| Crystal | Symmetry | Case | Method | Remark | Bond distance r_Si–O (bond with the largest elongation, shear strain 49%) [angstrom] | Bond distance r_Si–O (bond with the largest elongation, shear strain 50.7%) [angstrom] | Bond distance r_Si–O (bond with the largest elongation, shear strain 52.5%) [angstrom] | Bond distance r_Si–O (bond with the largest elongation, shear strain 56%) [angstrom] |
|---|---|---|---|---|---|---|---|---|
| silicon(IV) oxide | P4₁2₁2, No. 92 | α-cristobalite structure, in shear on (011) along [100], other stresses relaxed | r2SCAN | past the first instability in r2SCAN | 1.664 | 1.667 | 1.670 | 1.692 |